Simulation summary

r²SCAN+D3(BJ) predicts that MgO6Sn3Zn2 (Cmm2, #35) has a mean electron effective mass of 0.60 m_e. DFT-LDA gives Li2HgGeS2Se2 (Fmm2) (+1% biaxial strain in the (001) plane) a mean electron effective mass of 0.16 m_e.